{"compound": "AgKF2", "space_group": "P63/mmc, #194", "system": "(11-20) plane strained biaxially by +1.5%", "method": "DFT-PBEsol", "strain energy E_s [meV/atom]": 1.356, "half-trace of the in-plane stress tensor (compression negative) [GPa]": 0.901}
{"compound": "WAg2S4", "space_group": "I-42m, #121", "method": "DFT (LDA)", "remark": "without LO-TO splitting", "highest-frequency Γ mode without LO–TO splitting [cm-1]": 450}
{"compound": "SnCo4Ag", "space_group": "F-43m, #216", "method": "TM", "magnetic moment per atom [μB/atom]": 1.08}
{"compound": "ordered In0.5Al0.5S", "space_group": "Cc, #9", "method": "DFT (LDA)", "remark": "doubtful", "V/N [Å³/atom]": 22.1}
{"compound": "AlGaIn3P5", "space_group": "Cm, #8", "method": "DFT (r2SCAN)", "V/N [Å³/atom]": 23.5}
{"compound": "W2NbTaC2", "space_group": "P3m1, #156", "method": "HSEsol", "N(E) within ~0.2 eV of E_F [states/eV per atom]": 0.304}
{"compound": "Al2PdFe", "space_group": "P4/mmm, #123", "method": "PBEsol+DMFT", "maximum long-time d-shell magnetic moment in the paramagnetic phase [Bohr magnetons]": 0.127, "max. instantaneous d moment [Bohr magnetons]": 1.593, "quasiparticle mass enhancement": 1.190}
{"compound": "ZnZrHf", "space_group": "P63/mmc, #194", "method": "BEEF-vdW", "lowest optical phonon frequency at Γ (imaginary shown as negative) [cm-1]": 52.79}
{"compound": "ZrSiN2O", "space_group": "Cc, #9", "method": "DFT (r2SCAN)", "effective mass of electrons [m₀]": 2.29}
{"compound": "BiAgLiAsO6", "space_group": "R3, #146", "method": "DFT-PBEsol", "remark": "doubtful: the cell and its end members may not have kept one structure", "mixing energy relative to Ag2BiAsO6 and Li2BiAsO6 in the C2 structure [meV/atom]": 14.18}
{"compound": "Sn3AlC3N", "space_group": "Pm, #6", "method": "SevenNet-0 (machine-learned potential)", "remark": "without LO-TO splitting", "highest-frequency Γ mode without LO–TO splitting [cm-1]": 730}
{"compound": "Mo5Nb2Ta", "space_group": "I4/mmm, #139", "system": "-1.5% biaxial strain in (001), no Poisson relaxation", "method": "HSE12+SOC", "theoretical band gap E_g [eV]": 0.00}